r2SCAN+rVV10 shifted to the HSE06 gap run on Cs2TaSBr5 (I4mm) finished: onset of direct absorption at 1 per μm = 3.30 eV, theoretical onset above band gap = 0.48 eV, onset of direct absorption at 10 per μm = 3.82 eV, direct absorption at 589 nm = 0.00 per μm, efficiency of an ideal solar cell 0.5 μm thick by direct absorption = 2.4 %